DFT results

compound; space group; system; functional; volume [A^3/atom]
CaMgC4; Cmmm; -; PET-MAD-S 1.6 (machine-learned potential); 15.3
hexagonal TaZrSi; P6̄2m; -; PBEsol; 17.5
cubic CdNi₄Yb; F4̄3m; biaxial ε∥ = -2%, (111) plane; PBEsol; 13.3
tetragonal Cu₂Pt₂Ba; I4/mmm; -; r2SCAN+SOC; 19.8
MgO2; Pa-3; -; LDA; 9.1
hexagonal AgCo₃Mo₂; P6̄m2; -; EAM (force field); 14.1
rhombohedral Mo₂W₂Nb₃; R3̄m; -; PBEsol; 16.2
cubic AlAgLaSr; F4̄3m; -; HSE06; 29.4